Ta3Nb3V2Ir8Ge8 (#25) / Meep, on r2SCAN with the gap of HSE06 / wire-grid polarisation extinction ratio for 365 nm light: 52.9 dB / transmittance of the wire-grid polariser at a wavelength of 365 nm: 55 %
Cu2CdO4 (#131) / Meep, on r2SCAN+U with the gap of HSE06 / wire-grid polarisation extinction ratio for 365 nm light: 16.1 dB / transmittance of the wire-grid polariser at a wavelength of 365 nm: 74 %
BaAlSi (P4/nmm) / Meep, on r2SCAN / wire-grid polarisation extinction ratio for 365 nm light: 32.9 dB / transmittance of the wire-grid polariser at a wavelength of 365 nm: 66 %